Ni8Ge (space group #139)
functional: r2SCAN meta-GGA
shear modulus: 90.3 GPa
elastic modulus (E): 237 GPa
Poisson's ratio σ: 0.31
density ρ: 9.29 g/cm³
bulk modulus: 211 GPa
universal anisotropic index: 0.91

CeHBrCl (space group #186)
functional: r2SCAN+rVV10
volume: 23.2 Å³ per atom